Crystal  Space group  Functional  Bulk modulus B<sub>0</sub> [GPa]
triclinic AsNb<sub>2</sub>P<sub>7</sub>Ta<sub>2</sub>  P1  DFT (r2SCAN)  162
Na2CrO4  I-42m  PET-OMat-S (machine-learned potential)  27